| crystal | case | method | remark | common logarithm of the pseudo-unimolecular rate constant in s⁻¹ at 200 °C with the co-reactant at 100 Pa | common logarithm of the pseudo-unimolecular rate constant in s⁻¹ at 300 °C with the co-reactant at 100 Pa | common logarithm of the pseudo-unimolecular rate constant in s⁻¹ at 400 °C with the co-reactant at 100 Pa |
|---|---|---|---|---|---|---|
| gas-phase reaction Cr(hfac)3 + H2O → Cr(OH)(hfac)2 + Hhfac | hfac: hexafluoroacetylacetonato | transition-state theory on ωB97M-V//PBE0-D3(BJ) | not checked against measurements; the saddle lies below the separated products; the barrier from the reactants' complex may be much higher | -7.8 | -6.0 | -4.6 |